* interstitial H near the Al2O3/In-terminated InP(001) interface, 4.4 Å into the amorphous Al2O3 from interface 1, the upper cation-terminated (001) face of InP against Al2O3, bonded to 1 O at charge +1, bonded to 2 Al at charge -1: HSE06 (remark: one site in one model; shallow levels aren't counted; its depth differs with its charge) lowest-energy charge state over the entire InP bandgap 1 e